DFT results

Calculations on tetragonal YSbTe₄ [P4/nmm] with r2SCAN+rVV10 yield a net magnetization of 0.00 μ_B/atom.
With r2SCAN, we obtain for hexagonal CaNiAsH₂ [P6₃/mmc] an average volume per atom of 11.9 Å^3/atom.
Calculations on tetragonal MoMnRh₂ [I4/mmm] with r2SCAN, from the Fermi surface yield an average plasma frequency of 4.53 eV.
With r2SCAN, we obtain for tetragonal CdTlPbSb [P4/nmm] a net magnetization of 0.00 μ_B/atom.
With r2SCAN+rVV10, with polar phonons by Feynman's polaron, we obtain for orthorhombic K₃TaTe₂Se₂ [Fmm2] a large-polaron mass m_pol (holes) of 1.300 m_e.
With PBEsol, we obtain for tetragonal PdAg₂Au [P4/mmm] an electron-phonon-coupling-weighted log-average phonon energy of 12.0 meV and a λ_ep⟨(ħω)²⟩ of 23 meV².
Calculations on trigonal InSiHS [P3̄m1] with r2SCAN+rVV10 yield a net magnetization of 0.00 μ_B/atom.
Calculations on triclinic KC₄N₃ [P1̄] with r2SCAN yield a mass per unit volume of 1.50 g/cm3, a decomposition energy (negative if stable) of 278 meV atom⁻¹ and an E_coh of 5.62 eV per atom.
Calculations on rhombohedral SiI₂ [R3̄m] with r2SCAN+D4 yield an average volume per atom of 34.9 Å^3/atom.
With r2SCAN, we obtain for cubic BaPtPH [P2₁3] an average volume per atom of 18.2 Å^3/atom.
Calculations on BiAsO3 [P21/c] with HSE06+D3 yield a theoretical energy gap of 4.55 eV.
With r2SCAN+rVV10, we obtain for trigonal Bi₄SnSe₇ [P3̄m1] an enthalpy of formation of -0.44 eV per atom.
Calculations on rhombohedral SrBi₂O₄ [R3̄m] with HSE06 yield a theoretical E_g^dir of 3.63 eV and a theoretical E_g^SOC of 3.08 eV.
With HSE06, we obtain for orthorhombic TlCuO₂ [Cmcm] a theoretical E_g^dir of 1.87 eV.
With r2SCAN+rVV10, we obtain for monoclinic CsSnBr₂F [P2₁/c] a mass per unit volume of 4.20 g/cm3 and an E_coh of 3.42 eV per atom.
Calculations on orthorhombic CrV₄CN₄ [Amm2] with derived from r2SCAN and from harmonic phonons (PBEsol) yield a ρc_v (PBEsol, harmonic, 298 K) of 3.16 MJ/(m³·K).
With HSE06, we obtain for tetragonal CuBe₂BS₄ [I4̄2m] a theoretical E_g^dir of 3.50 eV.
With r2SCAN+rVV10, we obtain for trigonal AgHgScI₆ [P312] a net magnetization of 0.00 μ_B/atom.
With HSE06, we obtain for tetragonal SrMg₂MoN₄ [I4̄2m] a theoretical energy gap of 3.40 eV.
With the Bethe-Salpeter equation (on r2SCAN's bands), we obtain for tetragonal Rb₂NiH₄ [I4/mmm] a S_1 exciton binding energy (BSE) of 1.440 eV, an energy separation from S_1 to the first bright excitonic state of 0.000 meV, a total oscillator strength per unit volume of the lowest-energy bright exciton of 0.29 per nm³, an oscillator strength of the first bright exciton along its strongest polarization direction of 0.4 per nm³ and a singlet–triplet energy gap ΔE_ST of 706.8 meV.
With r2SCAN, we obtain for hexagonal K₄LiNb₃O₁₀ [P6₃mc] a net magnetization of 0.00 μ_B/atom.
Calculations on rhombohedral Rb₄BrF₃ [R3̄m] with r2SCAN yield an average volume per atom of 26.2 Å^3/atom.
Calculations on tetragonal Co₄BeGaSi₂ [P4/mmm] with r2SCAN yield an average volume per atom of 10.3 Å^3/atom.
Calculations on tetragonal ZnCN₂ [P4₂/mmc] with PBEsol yield a mass per unit volume of 3.42 g/cm3.